DFT results

A Ga_{Pt} center (next to 3 Pt and 3 Te) in Pt2Te3 (space group C2/m) (1-in-12 replacement) was studied in MACE-MPA-0 (machine-learned potential), where its substitution energy equals 0.63 eV.